Compound; Space group; System; Theory; Interaction energy of the pair (negative for attraction) [eV]
triclinic Li10Ga2SeS7; P-1; intermediate pair; DFT-r2SCAN; -0.009